Within DFT-PBEsol, the tantalum tungsten boride TaW3B4 (space group Pmm2, orthorhombic) is found to have a room-temperature resistivity of 13.0 μΩ·cm.

Within r2SCAN+rVV10, the cesium lead bismuth sulfide CsPbBiS3 (space group P3m1, trigonal) is found to have a volume of 29.1 Å³/atom.

Within r2SCAN+rVV10, Tl2GeSe3 (space group P-1) is found to have a heat of formation of -0.43 eV per atom.

the gadolinium fluoride GdF3 (space group P6_3/m, hexagonal) was studied in DFT-r2SCAN, where its ρ equals 6.30 g/cm^3, its energy relative to competing phases equals 21 meV atom⁻¹ and its crystal binding energy relative to isolated atoms equals 6.06 eV per atom. Experimentally, GdF3 (Pnma) has a density of 7.05 g/cm³.

CaSiN2 (space group P4_12_12, tetragonal) was studied in DFT-r2SCAN, where its magnetic moment per atom equals 0.00 μ_B/atom.

the yttrium copper antimonide Y3Cu3Sb4 (space group I-43d, cubic) was studied in a learned potential, at 300 K with vibrations, on a structure that the potential relaxed and DFT didn't, where its volume at room temperature from a machine-learned potential including vibrational effects equals 21.60 Å³/atom.

NH3OF4 (space group R3, rhombohedral) was studied in r2SCAN+rVV10, where its calculated electronic band gap equals 3.69 eV.

perovskite CaRbH3 was studied in evGW0, where its calculated electronic band gap equals 6.66 eV.